First-principles data

[r2SCAN meta-GGA] BaIn2GaSn (Imm2): B0 = 42 GPa
[r2SCAN+rVV10] Cs2Hg3Ge2S8 (P-1, #2): Bader partial charge averaged over Cs sites = 0.84 e, Bader partial charge averaged over Hg sites = 0.54 e, Bader partial charge averaged over Ge sites = 1.42 e, Bader partial charge averaged over S sites = -0.77 e
[r2SCAN meta-GGA] Na3Mn2US6 (C2/m, #12): mean Bader basin volume V_Bader of Na = 9.1 Å^3, mean Bader basin volume V_Bader of Mn = 11.7 Å^3, mean Bader basin volume V_Bader of U = 18.0 Å^3, mean Bader basin volume V_Bader of S = 29.5 Å^3
[r2SCAN+rVV10] RbKNiH6 (P3m1): m*_DOS (electrons) = 3.2 m0, NC (300 K) = 1.5e+20 per cm³, energy difference between the first and second conduction bands = 1.01 eV, hole eff. mass = 1.9 m0, m*_DOS,h = 3.3 m0, 300 K effective density of valence-band states NV = 1.5e+20 per cm³
[r2SCAN+U] Li2NpSnBr8 (P-1): n(Np 6d) per atom summed over filled states = 2.2, n(Np 5f) per atom summed over filled states = 3.8, normalized first moment of the occupied Np 5f projected density of states about the VBM = -1.92 eV, n(Sn 5s) per atom summed over filled states = 2.0, normalized first moment of the occupied Sn 5s projected density of states about the VBM = -4.92 eV, n(Sn 5p) per atom summed over filled states = 1.4
[r2SCAN meta-GGA] LaYRhGe (Amm2, #38): Bader partial charge averaged over La sites = 1.23 e, Bader partial charge averaged over Y sites = 1.60 e, Bader partial charge averaged over Rh sites = -1.45 e, Bader partial charge averaged over Ge sites = -1.39 e
[r2SCAN meta-GGA] Ti2Co2Zn (P4/mbm, #127): g(EF) = 0.86 per eV per atom
[HSE06 hybrid DFT] LaTi3O7 (P21/m): computed minimum direct energy gap = 1.37 eV
[HSE06 hybrid DFT] Cs2RuBr2Cl4 (I4/mmm, #139): computed electronic band gap = 1.7 eV
[r2SCAN meta-GGA] La11Pd4Ga9 (Cmmm, #65): formation enthalpy = -0.7 eV atom⁻¹
[r2SCAN meta-GGA] Fe6AlSi (P4/mmm): n(Fe 3d) per atom summed over filled states = 6.8, centroid of the occupied Fe 3d PDOS (EF = 0) = -2.87 eV, n(Al 3p) per atom summed over filled states = 2.6, centroid of the occupied Al 3p PDOS (EF = 0) = -4.08 eV, n(Si 3p) per atom summed over filled states = 3.2, centroid of the occupied Si 3p PDOS (EF = 0) = -4.82 eV
[r2SCAN meta-GGA] Ca4Rh2Zn3 (C2/m, #12): interband ε2 at 3 eV = 7.3, interband ε2 at 5 eV = 3.8